{"compound": "TiMoC2", "space_group": "Pmm2", "method": "DFT (PBEsol)", "density of states N(E) averaged over approximately E_F ± 0.2 eV [states/eV per atom]": 0.858, "average band velocity magnitude at E_F [10⁵ m/s]": 2.613}
{"compound": "MnVP2", "space_group": "Pmn2_1", "system": "-2% [100] uniaxial strain", "method": "DFT (PBEsol)", "density of states N(E) averaged over approximately E_F ± 0.2 eV [states/eV per atom]": 0.781, "strain energy [meV atom⁻¹]": 3.201, "axial stress under uniaxial loading (tensile positive) [GPa]": -4.068}